zinc silicon nitride(11$\bar{2}$0) surface [R3m, no. 160], film thickness 4.6 Å | PBE | ionization potential: 5.54 eV
GeSiCSn(11$\bar{2}$0) surface [P3m1, no. 156], film thickness 7.5 Å | rev-vdW-DF2 | ionization potential: 4.43 eV
RbSrCO$_3$F, (11$\bar{2}$0) slab, approximately 8 Å thick | LAK | ionization potential: 5.65 eV
wurtzite zinc telluride(10$\bar{1}$0) surface [P6$_3$mc, no. 186], film thickness 11.1 Å | PBE0@PBE | ionization potential: 6.01 eV [measured: ZnTe (phase not stated): ionisation energy 5.76 eV (photothreshold)]
baddeleyite-type TaNO(001) surface, film thickness 7.6 Å | LDA | ionization potential: 7.19 eV
MgCd$_2$O$_3$(11$\bar{2}$0) surface [P3m1, no. 156], film thickness 3.5 Å | HSE06 | ionization potential: 6.51 eV
YAl$_2$N$_3$(110) surface [Cmc2$_1$, no. 36], film thickness 5.0 Å | PBEsol | ionization potential: 3.51 eV
InAl$_2$P$_2$As(100) surface [Imm2, no. 44], film thickness 8.0 Å | PBEsol | ionization potential: 5.44 eV